Computed values

mBJ predicts that ilmenite ZnSnO₃ has an electron band mass of 0.31 m₀. r2SCAN+SOC predicts that Al2 B2 N1 P3 [P3m1] has a calculated energy band gap of 0.00 eV. r2SCAN predicts that the strontium platinum silver antimonide Sr₂Pt₄AgSb₃ [P4̄m2] (under uniaxial strain of -4.5% in the [001] direction) has an average strain perpendicular to the loading direction of 2.056 %. PBEsol predicts that the lead mercury sulfide PbHgS₂ [P4/mmm] (remark: without LO-TO splitting) has a highest Γ-point phonon frequency of 195 1/cm. MN15-L predicts that the strontium palladium iron arsenide SrPdFeAs₂ [F222] (under uniaxial strain of +2.4% in the [001] direction) has a magnetization M of 0.00 μ_B/atom. WC gives FeAlPb [I4mm] a DOS within ~0.2 eV of EF of 1.037 states/eV per atom, an avg. Fermi velocity vF of 2.582 10⁵ m/s, a spin polarisation near the Fermi level of -45.28 % and a maximum site-projected spin moment of 1.652 μB. PET-OMat-S+D3(BJ) (machine-learned potential) gives C2H6N10S2 [P-1] (at 4.5 GPa) a lowest zone-centre optic mode frequency (negative when imaginary) of 110.5 1/cm. HSE06+D3 predicts that C₅H₆N₂O₄ [P1̄] (biaxially strained by +2% in the (010) plane) has a calculated energy band gap of 4.96 eV.